Calculated properties

PBEsol predicts that NiO6Y2Zn (R-3) has a lowest ω_opt(Γ) (< 0 if imaginary) of 118.9 cm⁻¹.
r²SCAN gives Co12Nb3Ta (Im-3m) a crystallographic density Dx of 10.38 g/cm^3, a mean NN distance of 2.545 angstrom, an a-axis length of 7.202 angstrom, a mean interatomic distance between tantalum and its 12 nearest neighbouring atoms of 2.548 angstrom and a mean interatomic distance between niobium and its 12 nearest neighbouring atoms of 2.546 angstrom.
PBEsol predicts that a (110)-oriented surface of MoTa (P4mm) (4.5 Å film) has a surface energy of 3.00 J m⁻².
r²SCAN gives a vanadium-on-Nb substitution in N2NbY (P6_3/mmc) (1 in 8) (remark: doubtful: the average over energy may be far from the value at the Fermi level itself, and can even change the other way) a density of states within about 0.4 eV of the Fermi energy of 0.038 states/eV per atom.
r²SCAN gives a neutral Va_Pd center (site 3 of 3) in CuGa3La2Pd4 (P-4m2) (30-atom cell) a density of states within about 0.4 eV of the Fermi energy of 0.616 states/eV per atom.
GFN1-xTB (tight binding) gives NbS12Se4TaW6 (Imm2) a density of states within about 0.4 eV of the Fermi energy of 0.342 states/eV per atom.
PBEsol gives AgAlMg2Se4 (I-42m) a lowest ω_opt(Γ) (< 0 if imaginary) of 42.73 cm⁻¹, a direction-averaged optical dielectric constant of 5.820 and a long-wavelength index of refraction (isotropic average) of 2.413.
PBEsol predicts that a (111)-oriented surface of Ba2H6Mg (Fm-3m) (9.2 Å film) has an ionization potential (IP) of 3.81 eV.
LDA gives BCr2 (I4/mcm) a density of states within about 0.4 eV of the Fermi energy of 0.832 states/eV per atom.
HSE06 gives the (110) surface of Co2PtNi2 (I4/mmm) (3.6 Å film) (remark: doubtful: it includes the strain energy of another functional's geometry) a surface energy of 1.47 J m⁻².
HSE03+SOC predicts that a (110)-oriented surface of Pt2Ta (I4/mmm) (7.2 Å film) has a work function of 4.91 eV.
vdW-DF gives the (001) surface of V (Fd-3m) (8.0 Å film) a density of states within about 0.2 eV of the Fermi energy of 1.208 states/eV per atom.
TASK gives a sheet of SnZnSSe (P3m1) (3 layers) (remark: doubtful) an ionization potential (IP) of 4.95 eV.
PET-OMat-S (machine-learned potential) gives N4TiVZr (Cmc2_1) a GH of 140.2 GPa, a Young's modulus E in the Hill approximation of 336.1 GPa, a Γ-point frequency of the computational cell's topmost phonon branch of 720.6 cm⁻¹, a ν_VRH of 0.199, a longitudinal acoustic velocity (polycrystalline average) of 8.086 km/s and a polycrystalline transverse sound velocity of 4.958 km/s.
vdW-DF2 predicts that a (100)-oriented surface of AlMg2Pd5 (Pbam) (8.1 Å film) has a density of states within about 0.2 eV of the Fermi energy of 0.382 states/eV per atom.
HSEsol predicts that Re7Si6U4 (Im-3m) has a density of states within about 0.4 eV of the Fermi energy of 0.496 states/eV per atom.